[HSE06] Ag2Mg3Rh, (101) thin film, about 9 Å thick (on the ordered crystal's own axes), with Zn for the outermost Ag (remark: doubtful): work function = 3.63 eV
[HSE12] AgMgZr (100) [No. 129], 11.5 Å film: work function = 3.34 eV
[r2SCAN+D4+SOC] La6NS2Se3 (010) [No. 12], 6.1 Å film: work function = 2.68 eV
[PBEsol] NSb2Sr4, (100) thin film, about 10 Å thick (on the ordered crystal's own axes), with Bi for the outermost Sb: work function = 3.59 eV
[LDA] In2SSeTe, neutral In vacancy defect (Vac_In) (5-fold site) in a sheet, 35-atom cell (remark: doubtful: the cells may differ in a second way, such as a distortion that only some of them made, so their differences needn't come from the stated change): work function = 4.87 eV
[r2SCAN+D4] BPSi2 (110) [No. 122], 12.3 Å film: work function = 4.83 eV
[LDA] SeSiY2 (11-20) [No. 166], 10.1 Å film: work function = 3.52 eV
[PBEsol] BNi2Pt (010) [No. 63], 8.3 Å film: work function = 5.33 eV